First-principles data

With LAK with a full core hole on r²SCAN geometries, we obtain for an O atom (neighbours Ga at 1.86 Å (which has 4 O), Zn at 1.94 Å (4 O), In at 2.32 Å (6 O), In at 2.40 Å (6 O)) in amorphous InGaZnO4 of low density (5.53 g/cm³) (defect-free, quenched sample 4, 1 eV broadening, energy scale calibrated to ZnO's measured peak) (remark: such values missed their lab check; a learned potential made the glass) an onset of the O K-edge absorption (where the cross-section reaches 0.25 Mb) of 532.08 eV, a centroid of the O K-edge absorption (over 528 to 548 eV) of 538.58 eV, a peak energy of the O K-edge absorption (1st of 3 peaks) of 533.9 eV, a peak energy of the O K-edge absorption (2nd of 3 peaks) of 536.7 eV and a peak energy of the O K-edge absorption (3rd of 3 peaks) of 543.9 eV.

With LAK with a full core hole on r²SCAN geometries, we obtain for an O atom (neighbours Zn at 1.94 Å (which has 4 O), In at 2.05 Å (6 O), Zn at 2.07 Å (6 O), Zn at 2.14 Å (5 O)) in amorphous In-Ga-Zn oxide (In:Ga:Zn = 1:3:2) (defect-free, quenched sample 2, 1 eV broadening, energy scale calibrated to ZnO's measured peak) (remark: such values missed their lab check; a learned potential made the glass) an onset of the O K-edge absorption (where the cross-section reaches 0.25 Mb) of 531.75 eV, a centroid of the O K-edge absorption (over 528 to 548 eV) of 538.43 eV, a peak energy of the O K-edge absorption (1st of 2 peaks) of 534.5 eV and a peak energy of the O K-edge absorption (2nd of 2 peaks) of 539.2 eV.